Crystal & Space group & Functional & E_f [eV per atom] \\
\hline
Ge2 La6 N1 S1 & P21/c, monoclinic & r2SCAN+rVV10 & -1.25 \\
Cd2 In1 Li1 S4 & Cm, monoclinic & DFT (r2SCAN) & -0.95 \\